Si dangling bond with mixed Ge/O/Si backbonding near the interface of a HfO₂/SiO₂ stack on Si₀.₇₅Ge₀.₂₅(001) pseudomorphic to Si, 0.6 Å into the Si0.75Ge0.25 from interface 1, the upper (001) face of Si0.75Ge0.25 against SiO2, total charge 0, reaction: Si-F → bare Si + F in a nearby bond by RPBE + transition-state theory with a kT/h prefactor (remark: one path at one site in one model; the bonds that change differ from those named; a higher saddle may be missing; more than one step, with one saddle converged; not checked against measurements) -> log₁₀ of the forward reaction rate constant, s⁻¹, at 125 °C -23.4, log₁₀ of the forward reaction rate constant, s⁻¹, at 400 °C -8.3, common logarithm of the reverse rate per second at 125 °C 4.7, common logarithm of the reverse rate per second at 400 °C 8.3